1. Re3CO (space group P-3m1): r²SCAN, with independent particles film k at 365 nm 2.13, real part of the film's complex refractive index at 365 nm 4.10
2. Sc3O4 (space group I-43m): DFT (r2SCAN) calculated density 3.76 g/cm^3, decomposition energy ΔEd (compound minus competing phases) 161 meV per atom, atomization energy per atom 6.86 eV/atom, density of states at the Fermi energy 0.36 per eV per atom
3. Pt2InSe3 (space group P-3m1): r²SCAN+rVV10 incompressibility 64 GPa
4. BiMg2VO6 (space group Pnma): r²SCAN+rVV10 incompressibility 92 GPa